First-principles data

P on O's site in α-NbO2 [I41/a] (on the 16f site with 3 Nb neighbours at a mean 2.04 Å) was studied in DD-RSH-CAM (remark: a charge may not be stable; this method missed its lab check), where its (+/0) donor level above the valence band equals 0.99 eV, its donor ionization energy (+/0) equals 0.54 eV, its acceptor ionization energy (0/−) equals 1.15 eV and its (0/−) acceptor level below the conduction band equals 0.38 eV. an extra Sc atom in porous organosilicate glass (SiCOH) with two methyl groups to three Si (mean over cells' lowest sites) was studied in HSE06 on r2SCAN geometries (remark: not checked against measurements; the glass is a bond-switching model), where its (2+/+) double donor level above the valence band equals 2.43 eV and its (+/0) donor level above the valence band equals 5.47 eV. Within DD-RSH-CAM, interstitial W in Ga7AlAs8 [F-43m] (an ordered alloy) (remark: a lower state may be missing; spin-orbit coupling matters here, and is left out; less sure for a partly filled d or f shell; this method missed its lab check) is found to have a (2+/+) double donor level above the valence band of 0.47 eV, a (2+/+) double donor level below the conduction band of 1.23 eV, a (+/0) donor level above the valence band of 0.94 eV and a donor ionization energy (+/0) of 0.77 eV. Within r2SCAN, B on Ga's site next to a vacancy of N in wurtzite GaN [P63mc] (net spin 0 μB at charge +3 and 1 μB at charge +2) (remark: one charge is never the lowest (negative U); this method missed its lab check) is found to have a (3+/2+) triple donor level above the valence band of 0.27 eV and a (3+/2+) triple donor level below the conduction band of 2.10 eV.